Computed values

Crystal	Symmetry	Case	Functional	Remark	Result
CuNi6O12	C2/m	-	r2SCAN	-	volume 10 Å³/atom
GaSiSe	R-3m, no. 166	(0001) face	r2SCAN+D4	-	ionization potential 5.7 eV
NdInO3	P6_3cm, no. 185	(11-20) face	r2SCAN+rVV10	4f levels left out	ionization potential 5.8 eV
NaCa3Gd4Ti3Ta4NbO28	P2/m, no. 10	(111) face	r2SCAN	-	surface energy 1.4 J/m2